First-principles data

With LAK on r2SCAN geometries, we obtain for an O atom (bonded to 1 In and 2 Ga at 1.83 to 2.17 Å) in low-density amorphous structure of InGaZnO4 at 5.24 grams per cubic centimetre (pristine, quenched model 7) (remark: such values missed their lab check; a learned potential made the glass; the sign means little, as η is near 1) a NQCC C_Q for ¹⁷O of -4.51 MHz.